Computed values

crystal & case & method & remark & Bader charge of Ag (at the transition state of migration) [e] & net spin moment (at the transition state of migration) [μB] & distance from Ag to its nearest atom (at the transition state of migration) [Å] & strain energy of the glass (at the transition state of migration) [eV] \\
\hline
one Ag interstitial in FSG (SiOF) with 7% F & in charge state +1, mean value across supercells & DFT-r2SCAN & the glass is a bond-switching model & 0.78 & 0.0 & 2.34 & 0.39 \\